Computed values

Formula  Space group  System  Theory  Remark  Result
AcBr2I  Cmcm  (110) surface, 8.9 Å film  TASK  -  IP 6.27 eV
YScMn2CSi2  Cm  vanadium-on-Mn substitution (site 1 of 2), 1 in 8  DFT-r2SCAN  -  DOS within ~0.4 eV of EF 0.522 states/eV per atom; spin polarization near EF -2.64 %; M_tot per cell 11.99 μ_B; maximum atom-resolved spin moment 2.191 μ_B
HfSn3S3Se5  P3m1  neutral Se on the Sn site (Se_Sn) (site 3 of 3), 36-atom cell, from the pure elements  PET-OMAD-S (machine-learned potential)  doubtful: it includes the strain energy of another functional's geometry  formation enthalpy 1.75 eV
InGa3PSb3  P1  -  PET-OMAD-S (machine-learned potential)  -  ΔHf -0.11 eV per atom